When unstrained BaTiO3 (cubic perovskite, Pm-3m) is measured, the density is 6 g/cm³ (approximate). Within GGA-PBEsol, cubic BaTiO3 (Pm-3m) (+0.5% uniaxial strain along [110]) is found to have a theoretical density of 6.116 g/cc, a ⟨d_NN⟩ of 2.156 angstrom, a min. O–1NN distance of 1.988 angstrom, a largest O–ligand distance in the first coordination shell of 1.995 angstrom and an average transverse strain of -0.112 %.

L10 FePd (P4/mmm) (spins alternating (100) planes) was studied in GGA-PBEsol, where its theoretical density equals 10.24 g/cc and its ⟨d_NN⟩ equals 2.630 angstrom.

When SiZrO4 (zircon, I41/amd) is measured, the density is 4.6 g/cm³ (pycnometry). Within GGA-PBEsol, SiZrO4 (R-3m, #166) is found to have a theoretical density of 5.417 g/cc, a ⟨d_NN⟩ of 1.952 angstrom, a lattice parameter a of 3.537 angstrom, a length of lattice vector c of 15.56 angstrom and a ⟨d⟩ from the Si site to its 8 NNs of 2.020 angstrom.

Within GGA-PBEsol, ordered HfS1.25Te0.25Se0.5 (Cm, #8) is found to have a theoretical density of 6.784 g/cc, a ⟨d_NN⟩ of 2.581 angstrom, a lattice parameter a of 12.56 angstrom, a lattice parameter b of 7.496 angstrom, a length of lattice vector c of 7.294 angstrom and a conventional-cell β of 124.3 deg.

When AlP (sphalerite, F-43m) is measured, the density is 2.36 g/cm³ (X-ray density). AlP (R-3m) was studied in GGA-PBE, where its theoretical density equals 2.242 g/cc, its ⟨d_NN⟩ equals 2.319 angstrom, its lattice parameter a equals 3.881 angstrom, its length of lattice vector c equals 19.74 angstrom and its ⟨d⟩ from the Al site to its 4 NNs equals 2.455 angstrom.

Li2SbNbO6 (P4/mmm, #123) was studied in GGA-PBEsol, where its theoretical density equals 4.493 g/cc, its ⟨d_NN⟩ equals 2.115 angstrom, its lattice parameter a equals 3.921 angstrom, its length of lattice vector c equals 7.801 angstrom and its ⟨d⟩ from the Li site to its 12 NNs equals 2.768 angstrom.

When CsI (Fm-3m) is measured, a = 7.66 Å (β, rock-salt). When CsI (cubic, Pm-3m) is measured, the density is 4.51 g/cm³ (298 K). NaCl-type caesium iodide was studied in r²SCAN, where its theoretical density equals 3.648 g/cc, its ⟨d_NN⟩ equals 3.896 angstrom, its lattice parameter a equals 7.792 angstrom and its ⟨d⟩ from the I site to its 6 NNs equals 3.896 angstrom.

Within GGA-PBE, Sn3ZrS8 (R-3m, #166) is found to have a theoretical density of 3.977 g/cc, a ⟨d_NN⟩ of 2.600 angstrom, a lattice parameter a of 7.470 angstrom, a length of lattice vector c of 18.25 angstrom and a ⟨d⟩ from the Zr site to its 6 NNs of 2.601 angstrom.

Within GGA-PBE, Zn7CdS8 (P3m1) is found to have a theoretical density of 4.108 g/cc, a ⟨d_NN⟩ of 2.369 angstrom, a lattice parameter a of 7.781 angstrom, a length of lattice vector c of 6.373 angstrom and a ⟨d⟩ from the Cd site to its 4 NNs of 2.523 angstrom.

LiGaTe2 (R-3m) was studied in GGA-PBE, where its theoretical density equals 5.517 g/cc, its ⟨d_NN⟩ equals 2.894 angstrom, its lattice parameter a equals 4.036 angstrom and its ⟨d⟩ from the Li site to its 6 NNs equals 2.996 angstrom.

Within GGA-PBEsol, TaNb3C4 (C2/m) is found to have a theoretical density of 9.584 g/cc, a ⟨d_NN⟩ of 2.218 angstrom, a lattice parameter a of 10.43 angstrom, a lattice parameter b of 3.144 angstrom, a length of lattice vector c of 5.448 angstrom and a conventional-cell β of 100.0 deg.

Within rev-vdW-DF2, PbSiCO (P3m1, #156) is found to have a theoretical density of 7.506 g/cc, a ⟨d_NN⟩ of 1.944 angstrom, a lattice parameter a of 3.205 angstrom, a length of lattice vector c of 6.549 angstrom and a ⟨d⟩ from the Si site to its 4 NNs of 1.852 angstrom.